First-principles data

Crystal  Space group  Case  Functional  Density of electronic states g(E) within roughly 0.4 eV on either side of the Fermi level [states/eV per atom]
Ru<sub>3</sub>P<sub>2</sub>  #164  neutral Ru on the P site (Ru<sub>P</sub>), 30-atom simulation cell  HSEsol  0.392
ZrRuPdGa  #119  neutral Ru on the Zr site (Ru<sub>Zr</sub>), 32-atom simulation cell  HISS  0.263